Computed values

Formula; Case; Functional; Remark; Initial-state part of the In 3d5/2 shift (relative to the substrate's own line) [eV]
hydroxylated (111) surface of bixbyite-type In2O3 with a bridging OH coverage of 3.4 nm⁻²; "surface In atom (bonded to 5 O; 1.5 Å below the adsorbate-free surface's top heavy atom) beside reacted Hf(NEtMe)4 (turned into C12H33HfN4 (with H from the slab, on O)), adsorbed at a surface density of 0.56 × 10¹⁴ per cm²"; r2SCAN ΔSCF on r2SCAN+rVV10 geometries; "its lab check passed, but had no case like this; other products may be lower"; 0.49